Calculated properties

[HSE06] La2Mn2O3Se2 [I4/mmm], (1 0 1)-oriented surface, outermost layer MnO, subsurface La, from the bulk band edges: E_vac − E_CBM = 1.26 eV
[r²SCAN] rutile GeO2 [P42/mnm], vacancy of Ge next to a vacancy of O (remark: v_Ge–v_O can rearrange into a lower defect; v_Ge can rearrange into a lower defect): binding energy ((Vac_Ge–Vac_O)^- formed from Vac_Ge^3- + Vac_O^2+, energy released on pairing) = 3.95 eV
[r²SCAN] Bi3RuO7 [C222_1], (0 0 1)-oriented surface, outermost layer Bi2O3, subsurface 2 O, from the bulk band edges: E_vac − E_CBM = 3.97 eV
[r²SCAN] BeCdSi2P4 [I-4], (0 0 1)-oriented surface, outermost layer a half layer of CdSi, subsurface 2 P, from the bulk band edges: E_vac − E_CBM = 3.19 eV
[r2SCAN+rVV10] Rb3Nb2Br9 [P6_3/mmc], (10-11)-oriented surface, outermost layer Br, subsurface Rb, from the bulk band edges: E_vac − E_CBM = 3.89 eV
[r²SCAN] tetragonal potassium bifluoride, (1 1 2)-oriented surface, outermost layer F, subsurface K2H2F2: specific surface energy = 0.25 J/m²
[r2SCAN with HSE06 band edges] Ca2Al2Sn2O9 [Pbcn], Ga_Sn defect, growth conditions most conducive to defect formation: defect formation energy at mid-gap = 0.84 eV
[HSE06] Gd2Cu(SO4)2(TeO3)2 [P-1], (001) surface, ending in Gd over O, from the bulk band edges: E_vac − E_CBM = 3.64 eV
[r²SCAN] B1 holmium monosulfide, (1 1 0)-oriented surface, outermost layer a half layer of HoS, subsurface HoS: average surface stress (fxx + fyy)/2 (positive in tension) = 1.3 N/m
[r2SCAN with HSE06 band edges] MgZnSeS [R3m], Zn vacancy, in the growth that favours it most (remark: further charges may be stable): defect formation energy at mid-gap = 1.54 eV
[r²SCAN] Ga2V3O8 [Cmce]: cell volume per atom = 10.7 Å³/atom
[r2SCAN+rVV10] NbSeS [R3m]: E_exf = 22.3 meV/Å², energy per atom required to isolate a layer from the bulk = 74 meV atom⁻¹, interlayer binding energy for an energetically more favourable stacking = 23.1 meV/Å², work function difference ΔΦ between the two faces of the monolayer = 0.25 eV
[DD-RSH-CAM] Ba5Se4S [Immm], Vac_Se defect, 4j, frac. coords. 0.5 0 0.3 (remark: further charges may be stable): charge-state transition level (2+/+) referenced to the VBM = 2.16 eV, charge-state transition level (2+/+) under the CBM = 1.33 eV, charge-state transition level (+/0) referenced to the VBM = 3.24 eV, charge-state transition level (+/0) under the CBM = 0.25 eV
[r2SCAN with HSE06 band edges] quartz-type gallium phosphate, Zn_Ga defect, growth conditions most conducive to defect formation (remark: further charges may be stable): charge-state 0 formation energy (EF at the VB maximum) = 1.54 eV, charge-state -1 formation energy (EF at the VB maximum) = 3.81 eV
[r2SCAN+rVV10] VPS4 [C2/m]: monolayer thickness between outermost atomic centers = 3.78 Å, basal spacing of the crystal = 6.22 Å, distance of closest approach between atoms of different layers = 3.63 Å
[r2SCAN with HSE06 band edges] Mg2SnGeN4 [Pmn2_1], Vac_Mg defect: charge-state transition level (4+/3+) referenced to the VBM = 0.14 eV, charge-state transition level (4+/3+) under the CBM = 2.59 eV, charge-state transition level (3+/2+) referenced to the VBM = 0.41 eV, charge-state transition level (3+/2+) under the CBM = 2.32 eV, charge-state transition level (−/2−) referenced to the VBM = 1.94 eV, charge-state transition level (−/2−) under the CBM = 0.79 eV
[HSE06] SnV4O12 [C2], (1 0 0)-oriented surface, outermost layer 2 O (out of 3 O), subsurface O, O, V, V, O (out of 3 O) and O, from the bulk band edges: E_vac − E_CBM = 6.24 eV
[r²SCAN] Sr2BiV3O11 [P-1]: computed direct gap Eg^dir = 3.08 eV, computed band gap in the presence of spin-orbit coupling = 2.96 eV
[HSE06] cubic yttrium oxide [Ia-3], nearest-neighbor Vac_Y–Ge_Y pair (remark: Ge_Y–v_Y(-4) may not be converged; some electrons of Ge_Y(-3) may be the host's own): binding energy (Fermi energy at the conduction band edge, energy released on pairing) = -1.38 eV
[r2SCAN with HSE06 band edges] Mg2CdO3 [P-3m1], N_O defect, 2d position, fractional coordinates 1/3, 2/3, 0.81: ZPL position for hole capture by a center of charge -1 = 1.97 eV, Franck-Condon shift dFC for capture of a hole by a center of charge -1 = 0.77 eV, ⟨ħω⟩ (h⁺ capture, initial q = -1) = 54 meV, Huang–Rhys factor S (lower bound, hole capture, q = -1) = 14.3, classical barrier ΔEb for non-radiative hole capture in the -1 charge state = 0.46 eV, PL peak position for radiative hole capture by the -1 charge state = 1.19 eV
[r2SCAN with HSE06 band edges] gahnite (zinc aluminate), Mn_Zn defect (remark: Its formation energy is below zero at every Fermi level, so either the crystal takes up this defect in bulk, or a competing phase that would limit it isn't listed): number of singly occupied orbitals in the +3 charge state = 2, number of singly occupied orbitals in the +2 charge state = 3, number of singly occupied orbitals in the +1 charge state = 4, number of singly occupied orbitals in the 0 charge state = 5
[r2SCAN+rVV10] DySb [Fm-3m], (111) surface, ending in half a plane of Sb over Dy: outward shift δz of outer Sb atoms with respect to mid-slab = -0.02 Å
[r²SCAN] PdPt2 [I4/mmm], (103) surface, ending in PdPt2 over PdPt2: average surface stress (fxx + fyy)/2 (positive in tension) = 3.8 N/m
[r²SCAN] TiS [P-6m2]: heat of formation = -1.65 eV per atom [lab value: TiS (P63/mmc): formation enthalpy -65 kcal/mol (298 K)]
[r2SCAN+rVV10] LiMg2InSe4 [Pmn2_1]: computed band-gap energy = 2.65 eV
[HSE06] BaRe2O8·H2O [P-1], (0 0 1)-oriented surface, outermost layer a half layer of H, subsurface a half layer of O, a half layer of H and O, from the bulk band edges: ionization potential (IP) = 8.68 eV
[HSE06] CuGePS [R3m], Mg_Cu defect: charge-state transition level (+/0) referenced to the VBM = 0.62 eV, charge-state transition level (+/0) under the CBM = 0.03 eV
[r²SCAN] B33 ZrNi [Cmcm], (010) surface, ending in Zr over Ni: work function φ = 3.64 eV
[DD-RSH-CAM] Cd3BeTe4 [I-42m], Te on Cd's site, site 2a at 0 0 0 (remark: further charges may be stable): charge-state transition level (2+/+) referenced to the VBM = 0.13 eV, charge-state transition level (2+/+) under the CBM = 2.28 eV, charge-state transition level (+/0) referenced to the VBM = 0.53 eV, charge-state transition level (+/0) under the CBM = 1.89 eV, charge-state transition level (0/2−) referenced to the VBM = 1.61 eV, charge-state transition level (0/2−) under the CBM = 0.81 eV
[r2SCAN+rVV10 with HSE06 band edges] MgBe2Te3 [Cc], Mg_i defect, growth conditions most conducive to defect formation: charge-state +2 formation energy (EF at the VB maximum) = -0.06 eV, charge-state +1 formation energy (EF at the VB maximum) = 1.94 eV
[r²SCAN] IGZO (InGaZnO4) [P2/m], nearest-neighbor Vac_Ga–Al_Zn pair, compositionally ordered alloy (remark: the host may rearrange around Al_Zn–v_Ga(+1); Al_Zn–v_Ga(-2) can rearrange into a lower defect; Al_Zn–v_Ga can rearrange into a lower defect): charge-state transition level (+/2−) referenced to the VBM = 0.43 eV
[r2SCAN+rVV10] PuI2Br [Immm]: E_exf = 11.8 meV/Å², energy per atom required to isolate a layer from the bulk = 76 meV atom⁻¹, monolayer ionization energy = 5.99 eV